Simulation summary

When orthorhombic K2O3SU [Immm] is calculated with r2SCAN shifted to the HSE06 gap, the n_a(589 nm) is 2.00, the refractive index for 589 nm light polarised parallel to the b-axis is 2.18 and the n_c(589 nm) is 1.89.
We ran DFT-r2SCAN on hexagonal CaGe2Pd3 [P6/mmm] and found that its shear modulus μ is 46.4 GPa, its elastic modulus (E) is 123 GPa, its lateral contraction ratio ν is 0.32, its crystal density is 7.72 g/cm³, its B is 114 GPa and its A^U is 0.22.